{"compound": "TaSi3Ge4", "space_group": "P-43m", "method": "SCAN", "computed band gap [eV]": 0.00}
{"compound": "Ni5Zn2As", "space_group": "I4/mmm", "method": "HSE12s", "computed band gap [eV]": 0.00}
{"compound": "Fe2Co4PdPt5", "space_group": "Cm", "method": "PBEsol", "computed band gap [eV]": 0.00}
{"compound": "Ba2IrZn6", "space_group": "P-3m1", "method": "HSE06", "computed band gap [eV]": 0.00}
{"compound": "NiSbTe", "space_group": "P213", "system": "(001)-oriented surface, 12.5 Å film", "method": "HSE06", "computed band gap [eV]": 0.00}
{"compound": "Ba2SrMg3O6", "space_group": "C2", "method": "HSEsol", "computed band gap [eV]": 4.69}
{"compound": "ordered CdS0.25Se0.75", "space_group": "Amm2", "method": "B1WC", "computed band gap [eV]": 1.49}
{"compound": "MgSn4Se5", "space_group": "C2/m", "method": "HSE06", "computed band gap [eV]": 0.30}
{"compound": "Be3Mn4Si3O12S", "space_group": "P-43n", "method": "HISS", "remark": "not the ground state", "computed band gap [eV]": 4.98}
{"compound": "ZrTiAs", "space_group": "I4/mmm", "system": "(100)-oriented surface, 7.5 Å film", "method": "HISS", "computed band gap [eV]": 0.00}
{"compound": "hexagonal LaH3O3", "system": "(0001)-oriented surface, 7.6 Å film", "method": "GW (G0W0@PBEsol)", "remark": "doubtful", "computed band gap [eV]": 6.58}
{"compound": "Li2ReBr6", "space_group": "P-31m", "system": "sheet, 1 layer", "method": "HISS", "remark": "not the ground state", "computed band gap [eV]": 3.65}
{"compound": "LiGaSi2O6 clinopyroxene", "space_group": "C2/c", "system": "(001)-oriented surface, 9.9 Å film", "method": "MVS", "computed band gap [eV]": 3.37}
{"compound": "InAu3", "space_group": "Fm-3m", "method": "HSE06", "computed band gap [eV]": 0.00}
{"compound": "Fe2Zr3Si4", "space_group": "C2/m", "method": "HSE06", "computed band gap [eV]": 0.00}
{"compound": "Cs2Tl3Cl5", "space_group": "C2/m", "system": "(100)-oriented surface, 13.3 Å film", "method": "PBEsol", "computed band gap [eV]": 2.99}
{"compound": "MgIn2As2", "system": "(10-10) film, about 10 Å thick (on the ordered crystal's own axes)", "method": "HSE03", "computed band gap [eV]": 0.00}
{"compound": "MgHgSe2", "space_group": "I-42d", "method": "HSE12", "computed band gap [eV]": 1.92}
{"compound": "KClF6", "space_group": "R-3", "method": "r2SCAN", "computed band gap [eV]": 3.50}
{"compound": "AgZnAsO4", "space_group": "I-4", "system": "(100)-oriented surface, 5.0 Å film", "method": "HISS+SOC", "computed band gap [eV]": 4.72}
{"compound": "CuBSSe", "space_group": "I212121", "method": "PBEsol+D3(BJ)", "computed band gap [eV]": 1.47}
{"compound": "ScRuIn", "system": "(10-10)-oriented slab, about 11 Å thick (on the ordered crystal's own axes)", "method": "HSE06", "computed band gap [eV]": 0.00}
{"compound": "BaNiGe2", "space_group": "R-3m", "system": "(11-20)-oriented surface, 6.1 Å film", "method": "PBEsol", "computed band gap [eV]": 0.00}
{"compound": "ordered Cd0.8Zn0.2S", "space_group": "Imm2", "method": "SG4", "computed band gap [eV]": 1.13}
{"compound": "MnAuZn2", "space_group": "I-4m2", "system": "(100)-oriented surface, 6.0 Å film", "method": "HSE06", "computed band gap [eV]": 0.00}
{"compound": "CmO2", "space_group": "Fm-3m", "system": "(111) surface, 9.3 Å film", "method": "PBEsol+SOC", "remark": "doubtful", "computed band gap [eV]": 0.00}
{"compound": "Fe2PtPdNi2", "space_group": "P4/mmm", "system": "(101)-oriented surface, 7.7 Å film", "method": "HSE06", "computed band gap [eV]": 0.00}
{"compound": "Be2Sn2PAs3", "space_group": "C2", "method": "HSE06", "computed band gap [eV]": 1.39}
{"compound": "Sc6SnGeN", "space_group": "F-43m", "method": "HSE06", "computed band gap [eV]": 0.00}
{"compound": "CsLiMgS2", "space_group": "I-4m2", "method": "r2SCAN+D4", "computed band gap [eV]": 3.82}
{"compound": "NbTi5C6", "space_group": "C2/m", "system": "(010)-oriented surface, 13.8 Å film", "method": "HSE06", "computed band gap [eV]": 0.00}
{"compound": "Zn6S5Te", "space_group": "C2", "system": "(100)-oriented surface, 11.6 Å film", "method": "HISS", "computed band gap [eV]": 3.37}